At the r2SCAN with hybrid band edges level, an amorphous Y0.9B0.1O1.5/gallium nitride gate stack (remark: a learned potential made the glass) shows a valence band offset (barrier for holes from the semiconductor into the insulator) of 1.298 eV.
According to r2SCAN with HSE06 band edges, the crystalline W3Au–amorphous zirconia interface, with 4.5 interfacial O atoms per nm² (remark: a learned potential made the glass; doubtful) has a p-type barrier height of 3.428 eV.
At the r2SCAN+rVV10 with HSE06 band edges level, the bismuth ferrite (11-20)/silicon carbide (110) (F-43m) interface shows a valence band lineup (film measured from the substrate) of -1.31 eV and a conduction band lineup (film measured from the substrate) of -0.15 eV.
At the r2SCAN+rVV10 level, Ibam Ba2ZnBi2(010) on 4H SiC(11-20) shows an ideal work of separation of 1.14 J/m², a shortest distance across the interface of 2.77 Å and an interfacial dipole energy of -1.98 eV.
According to HSE06 + SOC, the junction between InAs0.375P0.625 and In0.75Al0.25As on a (001) In0.75Al0.25As substrate has a conduction band lineup (second layer measured from the first layer) of 0.043 eV, a valence band lineup (first layer measured from the second layer) of -0.102 eV, a calculated energy gap of the first layer of 0.910 eV and a calculated energy gap of the second layer of 0.851 eV.
At the r2SCAN+rVV10 with HSE06 band edges level, the rhombohedral lanthanum aluminate (10-14)/hafnium trisulfide (001) interface shows a valence band lineup (film measured from the substrate) of -1.06 eV and a conduction band lineup (film measured from the substrate) of 2.24 eV.
At the r2SCAN+rVV10 level, ScAl3N4(010) [wurtzite (11-20)] on top of zirconium trisulfide (001) shows an ideal work of separation of 0.39 J/m², a shortest distance across the interface of 2.76 Å and an interfacial dipole energy of 0.06 eV.
At the r2SCAN+rVV10 with HSE06 band edges level, Fd-3m Si(100) on C2/m As2Te3(001) shows a valence band lineup (film measured from the substrate) of -0.27 eV and a conduction band lineup (film measured from the substrate) of 0.18 eV.